Calculated properties

Crystal, Space group, Case, Theory, Remark, Result
hexagonal tungsten carbide, #187, "diffusion of interstitial Ar, resting state: Ar_C + kicked-out C", PBEsol on rescaled r²SCAN geometries, "not checked against measurements; the small cell strains the interstitial, raising its energy; the small cell strains the saddle, raising its energy", migration barrier for diffusion in three dimensions (without zero-point energy) 3.11 eV; migration barrier for diffusion in three dimensions (with zero-point energy from r2SCAN) 3.10 eV
clean (0001) face of α-phase Al₂O₃, -, "band of the rock of CH3 bonded to Si (the 3rd highest in wavenumber of 3 such; one mode per cell) at the reacting site after the step SiMe3(NMe2) → SiMe3* + NMe2*, A_cell = 1.4 nm²", PBEsol, "not checked against measurements; other bonds also changed, which the equation doesn't show; the product may have lower forms", "infrared intensity (per cell, field normal to the surface) 0.0 km/mol"
AlH₂I* → AlH₂* + I* on Al/Cu-terminated η2-CuAl(001) (axes b < c < a), -, -, harmonic transition-state theory on r²SCAN+rVV10//rev-vdW-DF2, the same calculation in rev-vdW-DF2 missed its lab check on barriers, "log10 of the forward rate constant in s⁻¹ (200 °C) 10.4; log10 of the forward rate constant in s⁻¹ (300 °C) 10.7; log10 of the forward rate constant in s⁻¹ (400 °C) 10.9; log10 of the backward rate constant in s⁻¹ (300 °C, per site at unit coverages) 10.2; log10 of the reaction probability per collision from the gas (300 °C) 0.0"
YAG (Y3Al5O12), Ia-3d, "Cu on Y's site, with the pure elements as reservoirs", r²SCAN with HSE06 band edges, not checked against measurements, formation energy with Fermi level in mid gap 9.31 eV; most stable charge with Fermi level in mid gap -1 e
α-cristobalite SiO2(101) with 4.9 single silanols per nm², -, "reaction O-Fe(iPr-amd)* + H2S → O-Fe(SH)* + HiPr-amd (co-reactant's ligand exchange; following O-H* + Fe(iPr-amd)2 → O-Fe(iPr-amd)* + HiPr-amd; the grafted Fe is bonded to one O and one OH of the surface; iPr-amd = N,N'-diisopropylacetamidinato), 1.63 nm² cell", transition-state theory on rev-vdW-DF2//r²SCAN+rVV10, r2SCAN+rVV10 missed its lab check on barriers; the products lie above the transition state, "log10 of the rate of crossing the barrier in s⁻¹ (from the gas at 1 Torr, per free site, 300 °C) 4.8; log10 of the rate of crossing the barrier in s⁻¹ (from the gas at 1 Torr, per free site, 400 °C) 4.5; log10 of the rate constant of crossing the barrier in s⁻¹ (from the adsorbed state, 100 °C) 9.4; log10 of the rate constant of crossing the barrier in s⁻¹ (from the adsorbed state, 200 °C) 10.0; log10 of the rate constant of crossing the barrier in s⁻¹ (from the adsorbed state, 300 °C) 10.4; log10 of the rate constant of crossing the barrier in s⁻¹ (from the adsorbed state, 400 °C) 10.7"
NbN, P-6m2, "Zn migration by the vacancy mechanism, on N's site, paired with a vacancy of N", PBEsol on r²SCAN geometries, the same calculation in r2SCAN missed its lab check, activation energy of diffusion at a fixed vacancy concentration 2.21 eV
gaseous OsOF4, -, name: tetrafluorooxoosmium, G0W0@ωB97X-D3(BJ)//ωB97X-D3(BJ), not checked against measurements, "binding energy of occupied level 1 (counted from the highest, with levels of like energy grouped) 11.2 eV; binding energy of occupied level 2 (counted from the highest, with levels of like energy grouped) 14.8 eV; binding energy of occupied level 3 (counted from the highest, with levels of like energy grouped) 15.2 eV; binding energy of occupied level 4 (counted from the highest, with levels of like energy grouped) 15.7 eV; binding energy of occupied level 5 (counted from the highest, with levels of like energy grouped) 16.1 eV; binding energy of occupied level 6 (counted from the highest, with levels of like energy grouped) 17.6 eV"
reactant complex of the gas-phase abstraction Pt(CH3)3Cp + O → Pt(CH2)(CH3)2Cp + OH, -, triplet state, ωB97X-D3(BJ), -, C-H distance (bond that the reaction breaks) 1.10 Å; C-H Mayer bond order (bond that the reaction breaks) 0.95; O-H distance (bond that the reaction forms) 2.27 Å; O-H Mayer bond order (bond that the reaction forms) 0.00
"In-Ga-Zn oxide (amorphous, 3:2:1 metal atomic ratio)", -, "In atom (with a share of the trapped electrons; neighbours O at 2.17, 2.18, 2.18 and 2.33 Å; nearest metal Ga at 2.68 Å; 1.81 Å from the defect) at an O vacancy (charge 0; the missing O was bonded to 1 In, 2 Ga and 1 Zn; nearest metals Ga at 1.8 Å, In at 1.8 Å, Zn at 2.5 Å, Ga at 2.5 Å and Ga at 3.5 Å)", r²SCAN, "such values missed their lab check, which had only other elements; a learned potential made the glass", quadrupole coupling C_Q of ¹¹⁵In -216 MHz; field-gradient asymmetry η 0.33
HCHO* dissociation to HCO* + H* on CO/Ir(111) with 7.8 CO species/nm², -, lateral cell area: 1.03 nm², harmonic transition-state theory on r²SCAN+rVV10//rev-vdW-DF2, "the same calculation in rev-vdW-DF2 missed its lab check on clean surfaces' barriers; the layer rearranges into a higher form than its reference, and a lower one may exist; the saddle is mainly another motion than the bond's breaking", "log10 of the forward rate constant in s⁻¹ (200 °C) 11.5; log10 of the forward rate constant in s⁻¹ (300 °C) 11.7; log10 of the forward rate constant in s⁻¹ (400 °C) 11.8; log10 of the backward rate constant in s⁻¹ (300 °C, per site at unit coverages) 5.3"
the reaction SiBr2Cl* → SiBr2* + Cl* on Sc/Si-terminated ScSi(010) (axes c < a < b), -, -, optB88-vdW//rev-vdW-DF2, "the same calculation in rev-vdW-DF2 missed its lab check; the barrier may be too low, as DFT didn't follow the whole path", activation barrier from the adsorbed reactant 0.10 eV
Pt(111) (clean surface), -, "Si atom (in C3H9Si; bonded to 3 C, and to Pt of the surface) of reacted SiHMe3 (split into C3H9Si (on Pt) and H (on Pt)), at a coverage of 0.94/nm²", PBEsol ΔSCF on r²SCAN+rVV10 geometries, not checked against measurements; other products may be lower, "core-level Si 2p3/2 binding-energy shift (relative to Si bonded to H and 3 C in gaseous SiHMe3, after adding the adsorbate-free surface's work function) -0.99 eV"
amorphous Nb2O5, -, "one Kr atom, at one cell's lowest site, centred 2.88 Å from the nearest atom of the undisturbed glass, closest contact Kr to O 2.97 Å", rev-vdW-DF2 on r²SCAN+rVV10 geometries, not checked against measurements; a learned potential made the glass, "solution energy (from the free gas, negative if bound) -0.02 eV"
wet-etch step in which HF in water breaks the In-P bond of the InP cluster model In(OH)₂(H₂O)-PH₂, -, "2 additional explicit waters, etchant concentration 1 mol/L, via initial coordination of the entering group to the metal", ωB97M-V/SMD//B3LYP-D4, "this method missed its lab check; the change with temperature is unreliable; the metal has fewer neighbors than in many solids, so may react far more easily than its film; the metal may hold too few waters; ωB97M-V's barriers on metals are below measured ones", "Gibbs energy barrier at 80 °C (largest rise from the reactants or any minimum reached first, even off the path) 96.1 kJ/mol; log10 of the Eyring rate per bond in s⁻¹ (80 °C, 1 mol/L of etchant) -1.4"
thermal ALD of Co films on the (0001) surface of Co with CpCo(CO)2 as precursor and O₃ as coreactant, -, "doses: 10 Pa for 2 s then 100 Pa for 10 s, with 5 s purges", a mean-field microkinetic model on RPBE//rev-vdW-DF2 (worse than guessing on published processes), "this model missed its lab check; the growth of metal is probably false, as such processes give oxides; the model has no sink for the precursor's carbon, so any that stays limits growth; self-limited growth", net Co growth per cycle (400 °C) 2.7 atoms/nm²
Mn at the Σ3 (112)[1-10] symmetric tilt grain boundary in fcc Rh, -, "substituting for Rh, 2.83 solute atoms per nm²", r²SCAN + Landauer transport, this method missed its lab check on pure metals' clean boundaries; the solute hardly binds there; the solute's site lies off the boundary plane; what a magnetic solute adds depends strongly on the functional; may not be converged, specific resistance added to the clean boundary's 0.11 fΩ m²; specific resistance 0.478 fΩ m²; mean electron reflection probability 52.5 %; Landauer conductance per area 1.099 ×10¹⁵ S/m²